Calculated properties

With rev-vdW-DF2, we obtain for the band of the symmetric Ir-O stretch of O bonded to three Ir (one mode per cell) at the reacting site after the step OH* → O* + H* (earlier: OH is adsorbed alone) on adsorbate-free Ir(111) (1.0 nm² supercell) (remark: such values missed their lab check in r2SCAN+rVV10; the product may have lower forms) a harmonic frequency of 519 cm^-1.

Calculations on the band of the skeletal bend at C bonded to three C and Ru (mixed with the symmetric Ru-C stretch of C bonded to three C and Ru; C-C stretch of CH3 bonded to C; the 2nd highest in wavenumber of 4 such; one mode per cell) at the reacting site after the step O-H* + Ru(EtCp)(dmpd) → O-Ru(dmpd)* + EtCpH (dmpd = 2,4-dimethylpentadienyl) on α-cristobalite SiO2(101) with 4.9 single silanols per nm² (1.6 nm² cell) with rev-vdW-DF2 (remark: such values missed their lab check in r2SCAN+rVV10; the product may have lower forms) yield a harmonic frequency of 595 cm^-1.

With rev-vdW-DF2, we obtain for the band of the Ni-C stretch of C bonded to Ni and O (one mode per cell) at the reacting site after the step Ni(CO)4 → Ni(CO)3* + CO* on adsorbate-free Ru(0001) (1.0 nm² supercell) (remark: such values missed their lab check in r2SCAN+rVV10; the product may have lower forms) a harmonic frequency of 484 cm^-1.

With rev-vdW-DF2, we obtain for the band of the twist of CH2 bonded to C and Ru (mixed with the rock of CH3 bonded to C; rock of CH2 bonded to C and Ru; one mode per cell) at the reacting site after the step Ru(dmbd)(CO)3 → Ru(dmbd)(CO)2* + CO (dmbd = 2,3-dimethylbutadiene) on OH-terminated α-Al₂O₃(0001) with 15.3 bridging OH nm⁻² (1.4 nm² supercell) (remark: such values missed their lab check in r2SCAN+rVV10; the product may have lower forms) a harmonic frequency of 1003 cm^-1.

Calculations on the complex formed by substitutional Ca on the Ga site and substitutional N on the O site (Ca_Ga–N_O) in β-gallium(III) oxide (charge +3, at a 6-fold site of Ga and a 3-fold site of O, C1 symmetry, local vibrational mode: the highest of 2) with HSE06 at r²SCAN's lattice (remark: its lab check passed, but had no case like this) yield a harmonic vibrational frequency of 1167 cm^-1.

Calculations on the band of the antisymmetric C-H stretch of CH3 bonded to N (the lower in wavenumber of 2 such; 9 modes per cell) at the reacting site after the step S-H* + Hf(NMe2)4 → S-Hf(NMe2)3* + HNMe2 on germanium (100)-(2×1) surface with one SH group and one hydrogen atom per dimer and the groups lined up on one side of the row (1.3 nm² supercell) with PBEsol (remark: the product may have lower forms) yield an intensity-weighted average harmonic wavenumber of 2922 cm^-1.

With PBEsol at r²SCAN's lattice, we obtain for the complex formed by substitutional Sn on the Ge site and F in an interstitial position (Sn_Ge–Fᵢ) in zinc-blende SiGe (space group F-43m) (an ordered alloy, charge +1, C1 but nearly Cs symmetry, local vibrational mode: the 3rd highest of 5 found about its light atoms, mostly of atoms other than the defect's F) (remark: the defect has a further local mode, which wasn't calculated) a harmonic wavenumber for a supercell of 64 lattice sites with single-k-point sampling of 418 cm^-1.

Calculations on the band of the Si-N stretch of N bonded to two C and Si (mixed with the N-C stretch of CH3 bonded to N; N-C stretch of CH2 bonded to C and N; one mode per cell) at the reacting site after the step Si-H* + Hf(NEtMe)4 → Si-NEtMe* + HfH(NEtMe)3 on Si(100)-(2×1):H with one H bonded to each Si of every dimer (1.2 nm² supercell) with rev-vdW-DF2 (remark: the product may have lower forms) yield a harmonic frequency of 666 cm^-1.